[DFT-r2SCAN] MgCu₂SiS₄ (Pmn2₁), +1.5% biaxial strain in the (001) plane: static permittivity = 8.1
[DFT-PBEsol] Sr₂Hf₃S₈ (C2/m), at 2 GPa: static permittivity = 19.1
[DFT-PBEsol] CaZn2H3O3F3 (Cm): static permittivity = 8.7
[DFT-r2SCAN] MgCdSeS (P1): static permittivity = 9.3
[DFT (LDA)] Ca₃SiO₅ (P-43m): static permittivity = 9.9
[DFT-r2SCAN] Cs₂VOF₅ (I4mm): static permittivity = 5.9
[DFT-r2SCAN] BeCd₃SeTe₃ (Amm2): static permittivity = 10.2
[DFT-PBEsol] TiGe₃C₄ (P3m1): static permittivity = 15.4
[r²SCAN+D4] Ba2HgO2Br2 (C2/m): static permittivity = 9.4
[r²SCAN+D4] zinc-blende BeS (F-43m): static permittivity = 7.0
[r²SCAN+D3(BJ)-ATM] KRhTe₂ (P-3m1) (remark: doubtful): static permittivity = 13.9
[DFT-r2SCAN] Mg₂BeHgZn₂Te₃S₃ (P1): static permittivity = 10.4
[r²SCAN+D4] ordered Rb₂Se₀.₅Te₀.₅ (R-3m): static permittivity = 5.7
[DFT-r2SCAN] ZrTiPt2Si2 (P-4m2), -0.8% biaxial strain in the (100) plane: static permittivity = 20.4
[DFT-PBEsol] YGaAlN₃ (P6₃mc): static permittivity = 12.0
[DFT-PBEsol] SrGeP2 (I-42d) (remark: doubtful): static permittivity = 19.6
[DFT-PBEsol] AgZn₃InS₅ (P1), at 4 GPa: static permittivity = 9.1
[r²SCAN+D4] CaInAlTe₄ (P4/nbm) (remark: doubtful): static permittivity = 13.6
[DFT-PBEsol] ZnTiF₆ (Fm-3m): static permittivity = 8.2
[DFT-PBEsol] Cs₂HgGeS₄ (C2), on the lattice of Cs2HgSnS4: static permittivity = 13.5
[DFT-PBEsol] Sr₂AuP (Fm-3m) (remark: doubtful): static permittivity = 42.9
[DFT-PBEsol] Cs₂N₃Br (P4/mbm): static permittivity = 7.0
[r²SCAN+D3(BJ)] LiNaMoO4 (I-4): static permittivity = 4.5
[DFT-PBEsol] OsPSb (Pmn2₁) (remark: doubtful): static permittivity = 33.8